| formula | space group | case | functional | remark | average DOS within approximately ±0.4 eV of the Fermi level [states/eV per atom] |
|---|---|---|---|---|---|
| SnSi2Ge3 | P3m1 | - | r2SCAN | - | 0.052 |
| cubic Nb3Sn | - | niobium-site zirconium, 4.17% Zr-doped | PBEsol | doubtful: the average over energy may be far from the value at the Fermi level itself, and can even change the other way | 1.163 |